Formula, Case, Functional, Remark, Energy change on co-adsorbing the two unreacted molecules (negative means bound) [eV], Relative energy of the separated products (separated reactants = 0) [eV], Overall reaction energy at the best site identified (reactants and products both separated) [eV], Energy of reaction from infinitely separated reactants to surface-bound products prior to desorption [eV]
α-cristobalite SiO2(101) with 4.9 single silanols per nm², "etch step (*O)3Si(OH) + H2O(g) + NH3(g) → (*O)2Si(OH)2 + *OH + NH3(g) (H2O breaking the Si-O back bond, with NH3 as the proton's relay), 1.63 nm² cell", RPBE//r2SCAN+rVV10, not checked against measurements, -0.58, 0.92, 0.32, 0.67